First-principles data

## low-density amorphous InGaZnO4 (5.53 g/cm³), O atom (bonded to 1 In and 2 Ga; 3.97 Å from the defect) (the higher in coupling of 2 such) at interstitial H (charge +1; as a hydroxyl; nearest metals Zn at 2.3 Å, Zn at 2.4 Å, In at 2.5 Å, Ga at 2.7 Å and Ga at 3.4 Å)
LAK on r2SCAN geometries results
remark: such values missed their lab check; a learned potential made the glass
C_Q (e²qQ/h) of ¹⁷O: 5.60 MHz